Relaxed structures from a DFT study of B on Si's site next to a vacancy of O in HfSiO4 (I41/amd)

They can include metastable forms, forms that only their symmetry keeps from distorting, and reference structures, such as a clean host or a free molecule. Many lattices were held, and may come from another functional. Learned potentials proposed many of the starting structures, and made any amorphous part.

A supercell with the defect (1 B, 16 Hf, 63 O and 15 Si atoms, net moment 1 μB), relaxed in r2SCAN:
95
Lattice="-6.5812 -6.5812 -5.9708 -6.5812 6.5812 5.9708 -6.5812 6.5812 -5.9708" pbc="T T T"
O -13.168 0.429 -10.77
Si -13.166 1.643 -9.688
O -14.379 1.642 -8.599
O -11.952 1.647 -8.614
Hf -9.872 1.671 -8.203
O -9.872 -2.851 -7.841
O -9.871 -0.423 -7.786
O -16.453 3.699 -7.781
O -9.871 3.741 -7.811
O -13.176 3.717 -7.132
Si -9.872 -1.653 -6.725
Hf -13.197 1.635 -6.693
Si -16.453 4.901 -6.694
Si -9.872 4.96 -6.745
O -11.092 1.644 -6.302
O -8.65 1.644 -6.302
O -11.086 4.957 -5.663
O -8.658 4.957 -5.663
O -11.086 -1.665 -5.648
O -8.658 -1.665 -5.648
O -17.662 4.896 -5.608
O -15.243 4.897 -5.608
Hf -6.585 -1.65 -5.224
Si -9.872 1.636 -5.228
Hf -13.162 4.934 -5.224
Hf -6.581 4.934 -5.224
O -6.586 -3.724 -4.798
O -13.151 0.424 -4.805
O -6.592 0.424 -4.805
O -13.17 2.854 -4.819
O -6.573 2.853 -4.818
O -13.156 7.011 -4.799
O -9.872 2.853 -4.152
O -9.872 7.01 -4.152
O -9.872 0.419 -4.145
O -16.454 7.047 -4.14
Hf -9.872 -1.661 -3.724
Si -13.169 1.644 -3.735
Si -6.574 1.644 -3.734
Hf -9.872 4.933 -3.75
Hf -16.453 4.986 -3.701
Si -13.158 8.225 -3.717
O -7.797 -1.652 -3.317
O -5.367 -1.632 -3.321
O -14.374 4.934 -3.307
O -11.946 4.922 -3.326
O -7.797 4.922 -3.326
O -5.369 4.934 -3.307
O -11.954 1.64 -2.655
O -7.79 1.639 -2.655
O -14.386 1.669 -2.665
O -5.359 1.669 -2.664
O -14.373 8.228 -2.643
O -11.945 8.223 -2.628
Hf -3.291 1.663 -2.276
Si -6.582 -1.648 -2.239
Hf -9.872 1.626 -2.239
Si -13.154 4.932 -2.237
Si -6.589 4.932 -2.237
Hf -9.872 8.211 -2.212
O -3.291 -0.418 -1.884
O -9.871 6.119 -1.853
O -9.871 -0.455 -1.799
O -9.872 3.698 -1.825
O -6.588 -0.433 -1.16
O -13.15 3.72 -1.156
O -6.594 3.72 -1.156
O -13.155 6.146 -1.159
O -6.588 6.146 -1.159
O -13.149 10.298 -1.161
Si -9.872 4.919 -0.762
Hf -13.167 1.646 -0.743
Hf -6.576 1.646 -0.742
Hf -13.127 8.216 -0.722
O -11.088 1.652 -0.329
O -8.655 1.652 -0.329
O -4.506 1.655 -0.334
O -2.075 1.655 -0.334
O -11.008 8.115 -0.275
O -8.735 8.115 -0.275
O -11.082 4.952 0.325
O -8.662 4.952 0.325
B -9.871 7.839 0.488
Si -3.291 1.647 0.744
Si -9.872 1.677 0.746
Hf -6.577 4.932 0.747
O -6.576 2.858 1.173
O -9.872 7.176 1.709
O -9.872 2.898 1.818
O -3.291 2.856 1.83
Hf -9.872 4.989 2.203
O -7.796 4.949 2.649
O -5.365 4.93 2.654
Si -6.581 4.933 3.731
O -6.575 6.148 4.81

A supercell with the defect (1 B, 16 Hf, 63 O and 15 Si atoms, net moment 1 μB), relaxed in HSE06:
95
Lattice="-6.5812 -6.5812 -5.9708 -6.5812 6.5812 5.9708 -6.5812 6.5812 -5.9708" pbc="T T T"
O -13.168 0.432 -10.772
Si -13.166 1.643 -9.688
O -14.376 1.641 -8.597
O -11.954 1.646 -8.612
Hf -9.872 1.672 -8.202
O -9.871 -2.848 -7.84
O -9.872 -0.426 -7.787
O -16.453 3.702 -7.782
O -9.871 3.744 -7.813
O -13.176 3.72 -7.129
Si -9.872 -1.652 -6.723
Hf -13.197 1.634 -6.693
Si -16.453 4.902 -6.693
Si -9.872 4.961 -6.745
O -11.09 1.644 -6.304
O -8.654 1.644 -6.304
O -11.083 4.957 -5.661
O -8.661 4.957 -5.661
O -11.084 -1.663 -5.645
O -8.66 -1.663 -5.645
O -17.66 4.899 -5.605
O -15.247 4.899 -5.605
Hf -6.585 -1.65 -5.224
Si -9.872 1.637 -5.227
Hf -13.164 4.933 -5.224
Hf -6.58 4.933 -5.224
O -6.586 -3.727 -4.8
O -13.152 0.426 -4.808
O -6.592 0.427 -4.808
O -13.173 2.85 -4.821
O -6.57 2.85 -4.821
O -13.157 7.013 -4.802
O -9.872 7.013 -4.15
O -9.872 0.423 -4.143
O -9.872 2.851 -4.15
O -16.453 7.051 -4.137
Hf -9.872 4.933 -3.75
Hf -9.872 -1.661 -3.723
Si -13.17 1.643 -3.734
Si -6.573 1.643 -3.735
Hf -16.453 4.99 -3.697
Si -13.159 8.224 -3.718
O -7.794 -1.651 -3.319
O -5.369 -1.632 -3.323
O -14.371 4.934 -3.309
O -11.95 4.921 -3.328
O -7.794 4.921 -3.328
O -5.372 4.934 -3.308
O -11.957 1.639 -2.653
O -7.786 1.64 -2.654
O -14.383 1.666 -2.662
O -5.36 1.667 -2.662
O -14.371 8.227 -2.642
O -11.949 8.222 -2.626
Hf -3.29 1.665 -2.276
Si -6.582 -1.648 -2.239
Hf -9.872 1.627 -2.239
Si -13.154 4.932 -2.237
Si -6.589 4.932 -2.237
Hf -9.872 8.211 -2.211
O -3.29 -0.42 -1.887
O -9.872 6.115 -1.855
O -9.872 -0.457 -1.801
O -9.872 3.7 -1.827
O -6.587 -0.436 -1.158
O -13.151 3.723 -1.154
O -6.593 3.722 -1.154
O -13.155 6.143 -1.157
O -6.589 6.143 -1.157
O -13.149 10.301 -1.158
Si -9.872 4.918 -0.762
Hf -13.168 1.645 -0.742
Hf -6.576 1.645 -0.742
Hf -13.128 8.215 -0.723
O -11.085 1.652 -0.331
O -8.658 1.652 -0.331
O -4.503 1.656 -0.336
O -2.077 1.656 -0.336
O -11.004 8.114 -0.281
O -8.74 8.114 -0.281
O -8.664 4.95 0.327
O -11.079 4.95 0.327
B -9.872 7.836 0.482
Si -3.29 1.648 0.744
Si -9.872 1.677 0.746
Hf -6.577 4.931 0.747
O -6.576 2.854 1.17
O -9.872 7.182 1.705
O -9.871 2.896 1.82
O -3.291 2.855 1.831
Hf -9.872 4.987 2.203
O -7.793 4.949 2.647
O -5.368 4.93 2.652
Si -6.581 4.933 3.732
O -6.575 6.146 4.813

A supercell with the defect (1 B, 16 Hf, 63 O and 15 Si atoms, net moment 1 μB), relaxed in PBEsol:
95
Lattice="-6.5812 -6.5812 -5.9708 -6.5812 6.5812 5.9708 -6.5812 6.5812 -5.9708" pbc="T T T"
O -13.17 0.428 -10.78
Si -13.167 1.644 -9.687
O -14.383 1.642 -8.588
O -11.95 1.646 -8.604
Hf -9.872 1.672 -8.202
O -9.871 -2.856 -7.866
O -9.872 -0.423 -7.798
O -16.453 3.699 -7.79
O -9.871 3.74 -7.821
O -13.178 3.715 -7.121
Si -9.872 -1.66 -6.732
Hf -13.201 1.636 -6.69
Si -16.453 4.905 -6.697
Si -9.872 4.959 -6.743
O -11.096 1.644 -6.312
O -8.648 1.645 -6.312
O -11.088 4.956 -5.652
O -8.656 4.956 -5.652
O -11.087 -1.671 -5.643
O -8.656 -1.671 -5.643
O -17.664 4.904 -5.6
O -15.242 4.904 -5.6
Hf -6.585 -1.65 -5.225
Si -9.872 1.636 -5.229
Hf -13.162 4.934 -5.224
Hf -6.581 4.935 -5.224
O -6.587 -3.721 -4.807
O -13.149 0.421 -4.814
O -6.595 0.421 -4.814
O -13.171 2.856 -4.825
O -6.573 2.857 -4.826
O -13.155 7.009 -4.809
O -9.872 0.416 -4.139
O -9.872 2.854 -4.142
O -16.453 7.048 -4.131
O -9.872 7.007 -4.141
Hf -9.872 -1.662 -3.727
Si -13.169 1.643 -3.733
Si -6.575 1.644 -3.733
Hf -9.872 4.932 -3.749
Hf -16.453 4.995 -3.709
Si -13.158 8.225 -3.716
O -7.799 -1.651 -3.327
O -5.364 -1.632 -3.33
O -14.378 4.933 -3.319
O -11.945 4.923 -3.335
O -7.798 4.923 -3.335
O -5.366 4.933 -3.318
O -14.387 1.667 -2.653
O -5.357 1.667 -2.653
O -11.95 1.639 -2.645
O -7.793 1.639 -2.645
O -14.375 8.228 -2.633
O -11.942 8.223 -2.617
Hf -3.291 1.655 -2.273
Si -6.582 -1.648 -2.24
Hf -9.872 1.627 -2.24
Si -13.156 4.933 -2.238
Si -6.588 4.933 -2.238
Hf -9.872 8.212 -2.208
O -3.29 -0.416 -1.89
O -9.872 6.124 -1.86
O -9.872 -0.45 -1.812
O -9.872 3.699 -1.837
O -6.588 -0.431 -1.151
O -13.147 10.296 -1.151
O -13.15 3.718 -1.148
O -6.594 3.718 -1.148
O -13.156 6.149 -1.149
O -6.588 6.149 -1.149
Si -9.872 4.921 -0.762
Hf -13.168 1.646 -0.742
Hf -6.576 1.646 -0.742
Hf -13.124 8.217 -0.72
O -11.091 1.654 -0.339
O -8.653 1.654 -0.339
O -4.507 1.656 -0.344
O -2.074 1.657 -0.344
O -11.011 8.121 -0.273
O -8.733 8.121 -0.273
O -11.085 4.952 0.334
O -8.658 4.952 0.334
B -9.872 7.853 0.499
Si -3.291 1.647 0.746
Si -9.872 1.682 0.746
Hf -6.577 4.931 0.746
O -6.575 2.859 1.163
O -9.872 7.172 1.719
O -9.872 2.903 1.83
O -3.291 2.857 1.842
Hf -9.872 4.994 2.202
O -7.798 4.949 2.64
O -5.363 4.93 2.643
Si -6.58 4.933 3.731
O -6.575 6.151 4.82

A supercell with the defect (1 B, 16 Hf, 63 O and 15 Si atoms, net moment 1 μB), relaxed in RPBE:
95
Lattice="-6.5812 -6.5812 -5.9708 -6.5812 6.5812 5.9708 -6.5812 6.5812 -5.9708" pbc="T T T"
O -13.169 0.423 -10.769
Si -13.168 1.643 -9.686
O -14.387 1.641 -8.596
O -11.947 1.645 -8.614
Hf -9.872 1.666 -8.205
O -9.871 -2.862 -7.853
O -9.872 -0.424 -7.793
O -16.453 3.697 -7.79
O -9.871 3.735 -7.812
O -13.174 3.712 -7.133
Si -9.872 -1.658 -6.732
Hf -13.201 1.638 -6.69
Si -16.453 4.898 -6.696
Si -9.872 4.959 -6.746
O -11.099 1.642 -6.303
O -8.644 1.642 -6.303
O -11.091 -1.671 -5.654
O -8.652 -1.671 -5.654
O -11.091 4.957 -5.664
O -8.652 4.957 -5.664
O -17.666 4.878 -5.608
O -15.24 4.878 -5.608
Hf -6.585 -1.65 -5.225
Si -9.872 1.636 -5.229
Hf -13.161 4.934 -5.224
Hf -6.583 4.934 -5.224
O -6.588 -3.718 -4.796
O -13.149 0.418 -4.804
O -6.594 0.419 -4.804
O -13.162 2.861 -4.816
O -6.581 2.861 -4.817
O -13.156 7.004 -4.798
O -9.872 2.859 -4.153
O -9.872 7.004 -4.152
O -9.872 0.412 -4.147
O -16.453 7.029 -4.145
Hf -9.872 -1.662 -3.728
Si -13.165 1.645 -3.734
Si -6.578 1.645 -3.734
Hf -9.872 4.934 -3.75
Hf -16.453 4.963 -3.712
Si -13.157 8.224 -3.715
O -7.803 -1.649 -3.318
O -5.36 -1.63 -3.32
O -14.38 4.924 -3.309
O -11.94 4.925 -3.325
O -7.803 4.925 -3.325
O -5.364 4.924 -3.309
O -11.946 1.637 -2.654
O -7.798 1.638 -2.654
O -14.389 1.676 -2.668
O -5.354 1.677 -2.668
O -14.378 8.226 -2.644
O -11.938 8.222 -2.625
Hf -3.29 1.663 -2.288
Si -6.582 -1.647 -2.24
Hf -9.872 1.627 -2.237
Si -13.154 4.933 -2.238
Si -6.589 4.933 -2.238
Hf -9.872 8.216 -2.206
O -3.29 -0.411 -1.882
O -9.872 -0.447 -1.793
O -9.872 3.697 -1.825
O -9.871 6.133 -1.845
O -6.592 -0.427 -1.16
O -13.145 3.715 -1.156
O -6.599 3.715 -1.156
O -13.156 6.154 -1.161
O -6.588 6.153 -1.16
O -13.151 10.293 -1.163
Si -9.872 4.922 -0.76
Hf -13.168 1.646 -0.742
Hf -6.575 1.646 -0.742
Hf -13.124 8.219 -0.719
O -11.094 1.652 -0.327
O -8.649 1.652 -0.327
O -4.511 1.655 -0.337
O -2.07 1.655 -0.337
O -11.014 8.15 -0.253
O -8.73 8.15 -0.253
O -11.088 4.955 0.326
O -8.655 4.954 0.326
B -9.872 7.875 0.509
Si -3.291 1.645 0.742
Si -9.872 1.672 0.749
Hf -6.577 4.931 0.746
O -6.574 2.863 1.174
O -9.872 7.178 1.718
O -9.872 2.9 1.821
O -3.291 2.859 1.829
Hf -9.872 4.995 2.203
O -5.359 4.931 2.653
O -7.802 4.952 2.651
Si -6.58 4.934 3.731
O -6.57 6.155 4.81
